Compound, Symmetry, Case, Functional, Remark, Result
hafnium oxide (HfO2), "Pca2_1, no. 29", "nearest-neighbor Si_{Hf}–N_{O} pair, in its lowest form at each charge", HSE06 hybrid DFT, not checked against measurements, "relaxation volume for q = -1, E_F at the VBM 3.7 Å³; relaxation volume (charge state -1, electron reservoir at the CBM) 2.3 Å³; strain derivative of the defect formation energy, dE_f/dε, for biaxial tension in the (001) plane, q = -1, E_F at the VBM -104 meV/%; dE_f/dε (uniaxial stress ∥ [100], tensile ε > 0, q = -1, E_F = E_VBM) -43 meV/%"
ZrCu2Cd, "Fm-3m, no. 225", -, RPBE + Boltzmann transport with electron-phonon scattering, the same calculation in r2SCAN missed its lab check, "electron-phonon resistivity ρ_e-ph at T = 295 K 18.2 micro-ohm cm; λ_mfp at 295 K, from ρλ/ρ_e-ph 8.95 nm"
diamond cubic silicon, -, "nearest-neighbor O_{i}–F_{i} pair, charge +1, C1 but nearly Cs symmetry, local vibrational mode: the 3rd highest of 3, mainly a stretch of Si-F", RPBE at r2SCAN's lattice, -, harmonic wavenumber for a supercell of 64 lattice sites with single-k-point sampling 551 cm⁻¹
Al3Li, "Pm-3m, no. 221", "Al_{i} center, in an open site, not as a dumbbell, lowest such form found", r2SCAN meta-GGA, -, defect relaxation volume (108-site supercell) 48.2 Å³
gaseous AsH2(SMe)⁻, -, "doublet, anion of: (methanethiolato)arsine", ωB97X-D3(BJ), -, Hirshfeld charge of the arsenic atom -0.28 e; Hirshfeld charge of each terminal hydrogen attached directly to the central arsenic -0.06 e; Hirshfeld charge on the methanethiolato ligand -0.59 e; Hirshfeld spin density on As 0.60; Hirshfeld spin population of each monatomic H ligand on the central As 0.02; Hirshfeld spin population on the methanethiolato ligand 0.36
Langmuir–Hinshelwood reaction of TaF2* with H* yielding TaF* and HF* on N-terminated epsilon-TaN(10-11), -, -, harmonic transition-state theory on optB88-vdW//rev-vdW-DF2, "the same calculation in rev-vdW-DF2 missed its lab check on barriers; freeing the products takes more than this barrier; only an estimate, as no saddle converged; a reactant or product has no intact minimum", log10 of the forward reaction rate per site in s⁻¹ at unit coverages and 200 °C -17.2; log10 of the forward reaction rate per site in s⁻¹ at unit coverages and 300 °C -11.8; log10 of the forward reaction rate per site in s⁻¹ at unit coverages and 400 °C -7.9
Si-terminated fluorite CoSi2(111) / CsCl-type RhAl(110) junction, -, "listed from the bottom up, strained by up to 2%, each crystal's close-packed rows turned from the last one's by 9°", LAK + Landauer transport, the same calculation in r2SCAN missed its lab check on sharp joins of pure metals; an idealized interface, "ASR (area-specific resistance) 4.11 fΩ m²; average reflected fraction of electrons incident from the lower CoSi2 crystal 79.2 %; mean reflection probability, electrons incident from upper RhAl 58.9 %; Landauer–Büttiker conductance per unit area 0.1680 ×10¹⁵ S/m²"
Si(001)–SiO2 interface model 3, -, "Si atom (bonded to 1 F at 1.61 Å and 3 Si at 2.33 to 2.35 Å; bonded to the added F; 1.0 Å into the Si from the interface) at a Si dangling bond (backed by three Si, a model of the Pb1 centre) with added F (charge 0; 0.2 Å into the Si from the interface) in a stack", HSE06 hybrid DFT, one small model of the interface, ground-state Si partial charge from intrinsic atomic orbitals 0.53 e
"NH2/NH-terminated β-Si3N4(0001) (6.0 NH2 nm⁻², 6.0 NH nm⁻²)", -, "band of the rock of NH2 bonded to two Si (one mode per cell) at the reacting site before the step N-MoF5* + N2H4 → N-MoF4(NHNH2)* + HF (earlier: MoF6 binds at N-H and loses F as HF; one surface proton had also moved), 1.5 nm² cell", DFT (PBEsol), "such values missed their lab check in r2SCAN+rVV10; less sure, as it couples to atoms that were held", harmonic frequency 819 cm⁻¹
clean Cu(100) surface, -, "O atom (in O2; bonded to O, and to 2 Cu of the surface; one of 2 alike) of reacted O3 (split into O (on Cu) and O2 (on Cu)), coverage 0.99 per nm²", r2SCAN on r2SCAN+rVV10 geometries, other products may be lower, "ground-state q_Bader(O) -0.54 e; Bader atomic charge q(O) in the core-hole final state, hole charge counted -0.40 e; Bader electrons gained by the adsorbate upon core-hole creation (overestimates the charge transfer) 0.78"
platinum atom replacing selenium in a free-standing 2H-WSe2 monolayer, -, -, dielectric-dependent range-separated hybrid r2SCAN, -, stable charge state at midgap Fermi level 0.00 e; highest thermodynamically stable charge state 0.00 e; lowest thermodynamically stable charge state -1 e
"splitting of surface-bound SiBrCl into surface-bound SiBr and one chlorine adatom on the silicon/titanium-terminated (131) face of C54 TiSi2 (a-axis shortest, c-axis longest)", -, -, RPBE//rev-vdW-DF2, the top lies below the separated reactants or products, reaction barrier measured from the adsorbed reactant 0.01 eV
"P21/c-phase ZrO2 with 3.12% of cation sites Gd, 3.12% of cation sites Ga and 1.56% of O sites vacant to compensate charge", -, "stress-free, one quasi-random Zr30GdGaO63 cell", DFT-LDA, not checked against measurements, energy relative to the polar o-phase (Pca2_1) -30.1 meV per formula unit
Cr on W's site in free-standing monolayer 2H-WS2, -, -, r2SCAN+rVV10, such values missed their lab check, trap level E_t − E_v (+/0) -0.31 eV; trap depth E_c − E_t (+/0) 2.29 eV; ε(+1/0) vs. vacuum -6.26 eV; trap level E_t − E_v (0/-) 1.77 eV; trap depth E_c − E_t (0/-) 0.20 eV; ε(0/-1) vs. vacuum -4.18 eV
MoO2(CH3C(O)CC(CH3)O)(acac) adsorbed on Mo(110), -, acac: acetylacetonate, optB88-vdW//rev-vdW-DF2, "the same calculation in rev-vdW-DF2 missed its lab check; close to its periodic image, so may depend on the cell's size", "ΔE_f [Mo(s), CH4(g), H2O(g), H2(g) reference] 3.38 eV"
gas-phase dissociative electron attachment e⁻ + SiI(NMe2)2 → SiI(NMe2) + NMe2⁻, -, -, r2SCAN-D4//ωB97X-D3(BJ), not checked against measurements, 0 K thermochemical limit for the reaction 1.64 eV
the gas-phase dissociation VBr3 → VBr2 + Br, -, -, PBE0-D3(BJ)//ωB97X-D3(BJ), not checked against measurements, bond dissociation energy (BDE) at 0 K 2.86 eV
InGaZnO4 in a low-density amorphous state at 5.24 g/cm³, -, "O atom (bonded to 1 In, 1 Ga and 1 Zn; to 2 In, 1 Ga and 1 Zn without the defect; 2.83 Å from the defect) at an O vacancy (charge +2; the missing O was bonded to 1 In, 2 Ga and 1 Zn; nearest metals Ga at 1.9 Å, Ga at 2.0 Å, Zn at 2.1 Å, In at 2.5 Å and Zn at 3.7 Å)", r2SCAN meta-GGA, such values missed their lab check; a learned potential made the glass; includes a lasting rearrangement of the glass, C_Q (e²qQ/h) of ¹⁷O 4.66 MHz; EFG asymmetry parameter η 0.26
a-InGaZnO (In:Ga:Zn = 4:2:3), -, "O atom (bonded to 1 In, 1 Ga and 1 Zn; 2.64 Å from the defect) at interstitial H (charge -1; as a hydroxyl; nearest metals Ga at 2.2 Å, Zn at 2.2 Å, Ga at 2.5 Å, Zn at 2.6 Å and In at 3.1 Å)", HSE06 on r2SCAN geometries, "such values missed their lab check; a learned potential made the glass; metals trap two of the electrons, and in HSE06 such forms are almost never as stable as charge +1; includes a lasting rearrangement of the glass", C_Q (e²qQ/h) of ¹⁷O 4.60 MHz
wurtzite-structure ZnO containing 8.33 at.% lithium and 8.33 at.% boron relative to total cations, -, "stress-free, one quasi-random Zn40Li4B4O48 cell", DFT (PBEsol), not checked against measurements, open-circuit longitudinal sound velocity along the c axis 6.24 km s⁻¹
"trimethyl(pyrrolidino)silane adsorbed on TiN(111), with a full layer of O in the places of the next N", -, "coverage 1.08 per nm², intact", vdW-DF2, not checked against measurements; an idealized termination; a bond of the surface opens, "adsorption energy, defined as E(adsorbate/surface) − E(surface) − E(free adsorbate) -1.85 eV"
wurtzite-phase GaN, -, stress-free, HSE06 hybrid DFT, not checked against measurements, square of the thickness-mode electromechanical coupling factor k_t 1.6 %
gaseous Nb(vinyl)F4, -, name: tetrafluoro(vinyl)niobium, ωB97M-V//ωB97X-D3(BJ), -, "contribution of niobium 4d atomic orbitals to the molecular orbital holding the excess electron in the relaxed anion 72 %; contribution of fluorine 2p atomic orbitals to the molecular orbital holding the excess electron in the relaxed anion 15 %; share of the attached electron's orbital in the relaxed anion not accounted for by the isolated atoms' occupied shells 7 %; r_rms (added-electron orbital, anion at its optimized geometry) 1.4 Å"
MgNi3B2, P6422, r2SCAN structure, r2SCAN + Boltzmann transport with a constant mean free path, not checked against measurements, "orbital MR (B ⊥ I, Bλ = 100 T nm, three-axis average) 2.4 %; orbital MR (B ⊥ I, Bλ = 1000 T nm, three-axis average) 71 %; longitudinal orbital MR (three-axis average, field × mean free path = 100 T nm) 0.95 %; longitudinal orbital MR (three-axis average, field × mean free path = 1000 T nm) 21 %"